DFT results

Crystal, Method, Remark, Reaction energy for separately adsorbed reactants and products [eV]
RuH(PF2)2(PF3)2* → Ru(PF2)2(PF3)2* + H* on Ru(0001), RPBE//rev-vdW-DF2, this method puts whole depositions too far uphill; a bond is so stretched that an adsorbate may be little more than its pieces, -0.20